aqueous [Ru(C2H2N3)(H2O)5]⁺, octahedral, singlet, ligand bound by 1 ring N; ligand, in any protonation state: 1,2,4-triazole by ωB97M-V/SMD//B3LYP-D4 with no outer waters -> Wiberg bond order from Ru to the ligand's ring N 0.49, lowest Wiberg bond order from Ru to water 0.22, highest Wiberg bond order from Ru to water 0.30
[Ru(C₆H₅N₃)(H₂O)₅]2+ (solvent: water), octahedral, singlet, ligand bound by 1 ring N, protonated at ring N; ligand, in any protonation state: benzotriazole by ωB97M-V/SMD//B3LYP-D4 with no outer waters -> Wiberg bond order from Ru to the ligand's ring N 0.49, lowest Wiberg bond order from Ru to water 0.24, highest Wiberg bond order from Ru to water 0.30
[Ru(C₂H₃N₃)(OH)(H₂O)₄]2+ (solvent: water), octahedral, doublet, ligand bound by 1 ring N, protonated at ring N; ligand, in any protonation state: 1,2,3-triazole by ωB97M-V/SMD//B3LYP-D4 with no outer waters -> Wiberg bond order from Ru to the ligand's ring N 0.47, Wiberg bond order from Ru to hydroxide 0.80, lowest Wiberg bond order from Ru to water 0.26, highest Wiberg bond order from Ru to water 0.36
[Ru(C₇H₆N₂)(OH)(H₂O)₄]2+ (solvent: water), octahedral, doublet, ligand bound by 1 ring N, protonated at ring N; ligand, in any protonation state: benzimidazole by ωB97M-V/SMD//B3LYP-D4 with no outer waters -> Wiberg bond order from Ru to the ligand's ring N 0.51, Wiberg bond order from Ru to hydroxide 0.79, lowest Wiberg bond order from Ru to water 0.27, highest Wiberg bond order from Ru to water 0.32
[Ru(C₂H₃N₃)(H₂O)₅]³⁺(aq), octahedral, doublet, ligand bound by 1 ring N, protonated at ring N; ligand, in any protonation state: 1,2,3-triazole by ωB97M-V/SMD//B3LYP-D4 with no outer waters -> Wiberg bond order from Ru to the ligand's ring N 0.51, lowest Wiberg bond order from Ru to water 0.34, highest Wiberg bond order from Ru to water 0.41
[Ru(CH₂N₄)(OH)(H₂O)₄]2+ (solvent: water), octahedral, doublet, ligand bound by 1 ring N, protonated at ring N; ligand, in any protonation state: tetrazolate by ωB97M-V/SMD//B3LYP-D4 with no outer waters -> Wiberg bond order from Ru to the ligand's ring N 0.46, Wiberg bond order from Ru to hydroxide 0.81, lowest Wiberg bond order from Ru to water 0.27, highest Wiberg bond order from Ru to water 0.37